First-principles data

r2SCAN predicts that Zr5TiIn6 (Immm) has a shear modulus of 54.3 GPa, a Young's modulus of 138 GPa, a Poisson ratio of 0.27, a density of 7.67 g/cm³, a hydrostatic bulk modulus of 98.2 GPa and a universal anisotropy index of 0.84.